Calculations on a Ga atom (neighbours O at 1.85, 1.86, 1.86 and 1.94 Å; nearest metal Ga at 3.03 Å; 6.12 Å from the defect) at an O vacancy holding one H (charge 0; as H on metal; the missing O was bonded to 2 Ga and 1 Zn; nearest metals Ga at 1.7 Å, Ga at 1.8 Å, Zn at 3.1 Å, Zn at 3.4 Å and In at 3.8 Å) in amorphous InGaZnO4 with a low mass density of 5.24 g cm⁻³ with LAK on r2SCAN geometries (remark: a learned potential made the glass; this form is never the stable one in HSE06) yield a net s spin on the atom (in its PAW sphere) of 0.002 electrons, a net p spin on the atom (in its PAW sphere) of 0.003 electrons and a net d spin on the atom (in its PAW sphere) of 0.001 electrons.